DFT (LDA) gives the (001) surface of CoCrP2 (P21/m) (17.3 Å film) a density of electronic states g(E) within roughly 0.2 eV on either side of the Fermi level of 0.781 states/eV per atom.
hybrid DFT (HSE06) gives Bi4 Ca4 Cs2 K1 Rb1 (I4mm) a bulk modulus K of 17 GPa.